Calculated properties

Formula  Case  Theory  Remark  Lower end of the Si–Si bond-length range [Å]  Maximum bond distance r$_{max}$(Si–Si) [Å]  Surface–adsorbate Si–Si bond distance [Å]
unpassivated silicon (100) in the p(2×2) tilted-dimer structure  surface Si atom (bonded to 3 Si, and to Si of the adsorbate; 0.4 Å below the adsorbate-free surface's top heavy atom) beside intact adsorbed SiH2(NEt2)2, at a coverage of 0.42/nm²  r2SCAN+rVV10  partly dissociated, with a bond stretched by over 18%; at best metastable, as a reacted form is lower  2.33  2.38  2.38